Simulation summary

| Compound | Space group | Case | Method | Remark | Result |
|---|---|---|---|---|---|
| Ca4TeSe3 | Pm-3m | - | PBEsol | - | E_form -1.91 eV/atom |
| ordered Ti2BiSb2.5As0.5 | Amm2 | -1.2% isotropic strain within the (010) plane | LDA | - | cell volume per atom 20.4 Å³ per atom |
| CoRuAu2 | I-4m2 | - | LDA | - | E_form 0.43 eV/atom |
| RbKSe | P42/mmc | - | GW (G0W0 from HSE06) | - | theoretical energy gap 3.64 eV |
| Mn3Pd2 | P4/mmm | - | LDA | not the ground state; doubtful: it includes the strain energy of another functional's geometry | E_form 0.19 eV/atom |
| ordered In0.75Al0.25Sb0.75As0.25 | Cm | -1.5% [100] uniaxial strain, lateral dimensions fixed | PBEsol | - | theoretical energy gap 0.00 eV |
| MoHf2S6 | R-3 | - | optB88-vdW | - | magnetization M 0.22 Bohr magnetons per atom |
| Na2InRhCl6 | R3 | in the Na2LiRhCl6 lattice | r2SCAN | - | minimum optical phonon frequency ω_min at the Γ point (imaginary modes negative) 74.39 1/cm |
| orthorhombic AgAlO2 | - | - | HSE06 | - | theoretical minimum direct band gap 2.647 eV |
| Hf3Te2Se | R32 | - | PBEsol | - | minimum optical phonon frequency ω_min at the Γ point (imaginary modes negative) 91.15 1/cm |
| BaSrHgSb2 | Cmc21 | - | r2SCAN | - | hole effective mass m_h* harmonically averaged over directions 0.179 m₀ |
| LiRh2In | Fm-3m | - | GAM | - | cell volume per atom 15.7 Å³ per atom |
| CdZn2S2Se | I-4m2 | pressure: 1 GPa | r2SCAN | - | relative volume change -1.420 % |
| VIrCo | P63/mmc | - | LDA | doubtful: it includes the strain energy of another functional's geometry | E_form -0.41 eV/atom |
| δ-AuSn | P63/mmc | uniaxial strain ∥ [1-100]: +1% | HISS | doubtful: the k-mesh, or the interpolation on it, may be too coarse; without LO-TO splitting | highest-frequency Γ mode without LO–TO splitting 159 1/cm |
| Mg4ZnS4Te | I-4 | - | SevenNet-l3i5 (machine-learned potential) | - | isotropic shear modulus μ (Hill approximation) 18.83 GPa; polycrystalline Young's modulus (Hill) 50.34 GPa; elastic stiffness constant C11 72.77 GPa; elastic stiffness constant C12 38.34 GPa; elastic stiffness constant C13 43.65 GPa; elastic stiffness constant C33 66.58 GPa |